Computed values

r²SCAN on HSE06 geometries gives the C_Si–Naᵢ pair in alpha-quartz silicon(IV) oxide [P3₂21, trigonal] (charge 0, spin 1/2, about C1 symmetry, nucleus: C with 3 O at 1.32 to 1.38 Å, part of the defect and with the most spin) (remark: in a test radical the isotropic part was over 25% off the all-electron value) an A_iso(¹³C) of 520 MHz and an anisotropic ¹³C HFC A_aniso (A∥ = A_iso + 2A_aniso) of 74.2 MHz.
r²SCAN-D4//ωB97X-D3(BJ) predicts that the WH₄F₂···SiH₃F product complex formed by gas-phase ligand exchange between WH₃F₃ and SiH₄ (singlet) (remark: not checked against measurements) has a ΔH_298 with respect to the isolated reactants of 2.4 kJ mol⁻¹.
r²SCAN on HSE06 geometries gives the B_Ga–P_N pair in wurtzite gallium mononitride [P6₃mc, hexagonal] (charge +1, spin 1/2, about Cs symmetry, nucleus: Ga with 3 N at 1.92 to 1.93 Å and 1 P at 2.26 Å, 2.26 Å from the atom with the most spin) (remark: this charge is never the stable one) a ⁶⁹Ga quadrupole coupling constant of 10.5 MHz and a net spin within the atom's Voronoi cell of 0.006 electrons.
LAK on r²SCAN geometries predicts that an O atom (bonded to 1 Ga and 3 Zn; 3.03 Å from the defect) at interstitial H (charge -1; as a hydroxyl; nearest metals Ga at 2.5 Å, Zn at 2.6 Å, Zn at 2.7 Å, Ga at 2.7 Å and Ga at 3.6 Å) in non-crystalline Ga-Zn oxide of metal composition Ga:Zn = 1:1 (remark: such values missed their lab check; a learned potential made the glass; metals trap two of the electrons; includes a lasting rearrangement of the glass) has a ¹⁷O quadrupole coupling constant (C_Q) of 2.20 MHz.